Computed values

1. tetragonal CsLiSnN2 in P-4m2, tetragonal: PBE+D3 (remark: doubtful: it includes the strain energy of another functional's geometry) energy of formation -0.04 eV per atom